Simulation summary

MnFeCo₃Pt₃ (P4mm, #99)
functional: GGA-PBEsol
near-Fermi-level density of states (DOS, window half-width ≈ 0.2 eV): 1.139 states/eV per atom
spin polarization near the Fermi level: -6.23 %
highest spin magnetic moment among all atomic sites: 2.971 μ_B

Fe₃CoSi₄ (R3, #146)
functional: MACE-MPA-0 (machine-learned potential)
remark: without LO-TO splitting
highest optical phonon frequency at Γ: 394 1/cm

Cs₃GeSb₃ (Cm, #8)
functional: MACE-MPA-0 (machine-learned potential)
V/N: 43.5 Å3/atom

NbCrMo₆ (P4/mmm, #123)
functional: r2SCAN meta-GGA
V/N: 15.4 Å3/atom

Sc₃VN₄ (P2/c, #13)
functional: optPBE-vdW
remark: doubtful: it includes the strain energy of another functional's geometry
formation energy from the elements: -1.83 eV/atom

MgLi₂SiS₄ (C2, #5)
functional: PBEsol+D3
ΔE vs. I-42m order: -4.175 meV per atom

Nb₂ReS₃Se₃ (Cm, #8)
functional: r²SCAN+rVV10
near-Fermi-level density of states (DOS, window half-width ≈ 0.2 eV): 0.369 states/eV per atom

Sr₈SnPbO₁₂ (R-3, #148)
functional: mBJ
onset of the high-absorption region (α ≥ 10/μm): 4.003 eV
optical reflectivity at a wavelength of 589 nm: 9.268 %
n at 589 nm: 1.875
optical constant k at λ = 589 nm: 0.000
n at 193 nm: 2.098
optical constant k at λ = 193 nm: 0.801

PbSnMgTe₃ (Imm2, #44), (100) plane strained biaxially by +3%, remaining dimensions unchanged
functional: GGA-PBEsol
theoretical band gap: 0.00 eV

Ti₅Ir (C2/m, #12)
functional: HSE06 hybrid DFT
near-Fermi-level density of states (DOS, window half-width ≈ 0.2 eV): 0.918 states/eV per atom

CoVO₄ (Cmmm, #65), -1% (100) biaxial strain
functional: PET-MAD-S 1.6 (machine-learned potential)
strain energy: 3.526 meV per atom
average in-plane stress (tensile positive): -6.576 GPa

FeCoNi₅ (R3m, #160)
functional: GGA-PBEsol
net spin moment: 1.02 Bohr magnetons per atom